Computed values

When defect chalcopyrite ZnIn$_2$Se$_4$ is calculated with r²SCAN+rVV10 and r²SCAN (remark: signs depend on the cell's orientation), the piezoelectric stress coefficient (e14) is -0.19 C/m², the piezoelectric stress coefficient (e15) is 0.06 C/m², the piezoelectric stress coefficient (e31) is 0.03 C/m² and the piezoelectric stress coefficient (e36) is -0.25 C/m².